With r²SCAN+rVV10, we obtain for amorphous Zn46In26Si15Mg13 oxide (remark: a learned potential made the glass) a Cahill-Pohl minimum thermal conductivity at 300 K of 0.99 W/(m K), a Cahill-Pohl minimum thermal conductivity at high temperature of 1.1 W/(m K), a longitudinal speed of sound of 5.46 km/s and a transverse speed of sound of 2.72 km/s.
Calculations on a-Sb15Ge13Te48Se24 with r²SCAN+rVV10 (remark: a learned potential made the glass; its conductivities tend to be high) yield a Cahill-Pohl minimum thermal conductivity at 300 K of 0.24 W/(m K), a Cahill-Pohl minimum thermal conductivity at high temperature of 0.24 W/(m K), a longitudinal speed of sound of 2.18 km/s and a transverse speed of sound of 1.17 km/s.
With r²SCAN+rVV10, we obtain for amorphous 95.3HfO2-4.7La2O3 (mol%) (remark: a learned potential made the glass) a Cahill-Pohl minimum thermal conductivity at 300 K of 0.90 W/(m K), a Cahill-Pohl minimum thermal conductivity at high temperature of 0.99 W/(m K), a longitudinal speed of sound of 4.77 km/s and a transverse speed of sound of 2.45 km/s.
With r²SCAN+rVV10, we obtain for amorphous Si35Ge31Se34 (remark: a learned potential made the glass; its conductivities tend to be high) a Cahill-Pohl minimum thermal conductivity at 300 K of 0.55 W/(m K), a Cahill-Pohl minimum thermal conductivity at high temperature of 0.58 W/(m K), a longitudinal speed of sound of 4.04 km/s and a transverse speed of sound of 2.36 km/s.
Calculations on a-As17Ge15Sb5Te63 with r²SCAN+rVV10 (remark: a learned potential made the glass; its conductivities tend to be high) yield a Cahill-Pohl minimum thermal conductivity at 300 K of 0.25 W/(m K), a Cahill-Pohl minimum thermal conductivity at high temperature of 0.25 W/(m K), a longitudinal speed of sound of 2.27 km/s and a transverse speed of sound of 1.25 km/s.
Calculations on amorphous 70SiO2-30ZnO (mol%) with r²SCAN+rVV10 (remark: a learned potential made the glass) yield a Cahill-Pohl minimum thermal conductivity at 300 K of 0.92 W/(m K), a Cahill-Pohl minimum thermal conductivity at high temperature of 1.0 W/(m K), a longitudinal speed of sound of 5.07 km/s and a transverse speed of sound of 2.86 km/s.
With r²SCAN+rVV10, we obtain for amorphous 32.5In2O3-51.7SnO2-15.9SiO2 (mol%) (remark: a learned potential made the glass) a Cahill-Pohl minimum thermal conductivity at 300 K of 0.93 W/(m K), a Cahill-Pohl minimum thermal conductivity at high temperature of 1.0 W/(m K), a longitudinal speed of sound of 5.19 km/s and a transverse speed of sound of 2.60 km/s.
With r²SCAN+rVV10, we obtain for a-Ge24Se65Te11 (remark: a learned potential made the glass; its conductivities tend to be high) a Cahill-Pohl minimum thermal conductivity at 300 K of 0.24 W/(m K), a Cahill-Pohl minimum thermal conductivity at high temperature of 0.24 W/(m K), a longitudinal speed of sound of 2.06 km/s and a transverse speed of sound of 1.11 km/s.
With r²SCAN+rVV10, we obtain for a-As31Ge31S38 (remark: a learned potential made the glass; its conductivities tend to be high) a Cahill-Pohl minimum thermal conductivity at 300 K of 0.43 W/(m K), a Cahill-Pohl minimum thermal conductivity at high temperature of 0.44 W/(m K), a longitudinal speed of sound of 3.18 km/s and a transverse speed of sound of 1.79 km/s.
Calculations on amorphous Ta64Al19Hf17 oxide with r²SCAN+rVV10 (remark: a learned potential made the glass) yield a Cahill-Pohl minimum thermal conductivity at 300 K of 0.84 W/(m K), a Cahill-Pohl minimum thermal conductivity at high temperature of 0.92 W/(m K), a longitudinal speed of sound of 4.34 km/s and a transverse speed of sound of 2.41 km/s.
With r²SCAN+rVV10, we obtain for amorphous 33.3La2O3-53.3ZrO2-13.3HfO2 (mol%) (remark: a learned potential made the glass) a Cahill-Pohl minimum thermal conductivity at 300 K of 0.84 W/(m K), a Cahill-Pohl minimum thermal conductivity at high temperature of 0.92 W/(m K), a longitudinal speed of sound of 4.84 km/s and a transverse speed of sound of 2.52 km/s.
With r²SCAN+rVV10, we obtain for amorphous 76.5ZnO-14.8In2O3-8.6Ga2O3 (mol%) (remark: a learned potential made the glass) a Cahill-Pohl minimum thermal conductivity at 300 K of 0.93 W/(m K), a Cahill-Pohl minimum thermal conductivity at high temperature of 1.0 W/(m K), a longitudinal speed of sound of 5.06 km/s and a transverse speed of sound of 2.46 km/s.
With r²SCAN+rVV10, we obtain for amorphous Si91Mg9 oxynitride with 82% N (remark: a learned potential made the glass) a Cahill-Pohl minimum thermal conductivity at 300 K of 1.5 W/(m K), a Cahill-Pohl minimum thermal conductivity at high temperature of 2.2 W/(m K), a longitudinal speed of sound of 9.33 km/s and a transverse speed of sound of 5.41 km/s.
With r²SCAN+rVV10, we obtain for amorphous 81.9SiO2-6.4B2O3-11.7ZrO2 (mol%) (remark: a learned potential made the glass) a Cahill-Pohl minimum thermal conductivity at 300 K of 0.97 W/(m K), a Cahill-Pohl minimum thermal conductivity at high temperature of 1.1 W/(m K), a longitudinal speed of sound of 5.42 km/s and a transverse speed of sound of 3.14 km/s.
Calculations on amorphous 89.5SiO2-10.5P2O5 (mol%) with r²SCAN+rVV10 (remark: a learned potential made the glass) yield a Cahill-Pohl minimum thermal conductivity at 300 K of 1.0 W/(m K), a Cahill-Pohl minimum thermal conductivity at high temperature of 1.1 W/(m K), a longitudinal speed of sound of 5.59 km/s and a transverse speed of sound of 3.34 km/s.
With r²SCAN+rVV10, we obtain for a-Ge25Se50Te25 (remark: a learned potential made the glass; its conductivities tend to be high) a Cahill-Pohl minimum thermal conductivity at 300 K of 0.25 W/(m K), a Cahill-Pohl minimum thermal conductivity at high temperature of 0.26 W/(m K), a longitudinal speed of sound of 2.21 km/s and a transverse speed of sound of 1.22 km/s.